Formula, Symmetry, System, Functional, Remark, Energy of cleavage [J m-2]
As2O3 (arsenic trioxide), "Fdd2, orthorhombic", "sheet, 1-layer slab", r²SCAN+D3(BJ), -, 0.2
Ga2SeS, R3m, "sheet, 3 layers", PBE+D3(BJ), -, 0.3
In2TeSe, "R3m, rhombohedral", "sheet, layer count 2", PBE+D3(BJ), -, 0.3
Bi2SbAsSeTe5, "Pm, monoclinic", "sheet, 1-layer slab", PBE+D4, -, 0.5
LuTlAsCl, "R3m, rhombohedral", "sheet, layer count 2", SevenNet-0+D3(BJ) (machine-learned potential), -, 0.3
In4Te2SeS, "Pm, monoclinic", "sheet, 1-layer slab", DFT (LDA), -, 0.2
HfSSe, C2/m, "sheet, 3 layers", DFT (LDA), -, 0.2
α-tin monoxide, -, "sheet, layer count 4", PBE+D3(BJ), -, 0.6
BN, P-6m2, "sheet, 5 layers", rev-vdW-DF2, -, 0.4
1T-tin diselenide, -, "sheet, 1-layer slab", DFT (LDA), -, 0.2
GaS, R-3m, "sheet, 2 layers", r²SCAN+D3(BJ), -, 0.3
Bi4Sb2Te9, "C2/m, monoclinic", "sheet, layer count 2", PET-OMAD-S+D3(BJ) (machine-learned potential), -, 0.7
PbSiCTe, "R3m, rhombohedral", "sheet, layer count 2", r²SCAN+rVV10, -, 0.2
WSSe, R3m, "sheet, 3 layers", SevenNet-l3i5+D3(BJ) (machine-learned potential), -, 0.6
WMoS2Te2, "Cm, monoclinic", "sheet, 1-layer slab", PBE+D3(BJ), -, 0.7
LaI3, R-3, "sheet, 1 layer", vdW-DF-cx, -, 0.2
SnSSe, "Cm, monoclinic", "sheet, 1-layer slab", PBE+D3(BJ), -, 0.3
ZrPtS2Se2, Pm, "sheet, 2 layers", r²SCAN+D3(BJ), -, 0.4
CuCrBr4, P2/m, "sheet, 1 layer", vdW-DF2, -, 0.2
YVS6, Pm, "sheet, 1 layer", rev-vdW-DF2, -, 0.4
3R-molybdenum ditelluride, -, "sheet, layer count 2", rVV10, -, 0.5
ZrTe5 (zirconium pentatelluride), "Cmcm, orthorhombic", "sheet, layer count 2", PET-MAD-S 1.6+D3(BJ) (machine-learned potential), -, 0.3
CdInAlS4, R3m, "sheet, 2 layers", PBE+D3(BJ), -, 0.3
3R-gallium selenide, -, "sheet, layer count 3", SevenNet-l3i5+D3(BJ) (machine-learned potential), -, 0.3
Sb2S3 (antimony trisulfide), "R-3m, rhombohedral", "sheet, layer count 2", PBE+D3, -, 0.3
4H-SnS2, P63mc, "sheet, 3 layers", PBE+D3(BJ), -, 0.3
Hf2ZrSe6, C2/m, "sheet, 2 layers", DFT (LDA), doubtful: it includes the strain energy of another functional's geometry, 0.4
CdCl2, R-3m, "sheet, 3 layers", MACE-MPA-0+D3(BJ) (machine-learned potential), -, 0.2
HfTiSe2Te2, P2/m, "sheet, 2 layers", PBE+D3(BJ), -, 0.5
Bi2Sb2Se3S3, "Cm, monoclinic", "sheet, layer count 2", SevenNet-l3i5+D3(BJ) (machine-learned potential), -, 0.4
HfZrS4, "P2/m, monoclinic", "sheet, 1-layer slab", r²SCAN+D3(BJ)-ATM, -, 0.3
MnBi2Se2Te2, "R-3m, rhombohedral", "sheet, 1-layer slab", SevenNet-l3i5+D3(BJ) (machine-learned potential), -, 0.4